First-principles data

According to r2SCAN, ordered Ti₀.₇₅Hf₀.₂₅C (No. 65) (under biaxial strain of -2% in the (001) plane) (remark: doubtful) has a strain energy per atom of 16.16 meV/atom.
According to r2SCAN, a sheet of AgF (+1% biaxial strain in its plane) has a strain energy per atom of 0.683 meV/atom and an average in-plane stress σ_2D (+ tensile, − compressive) of 0.748 N/m.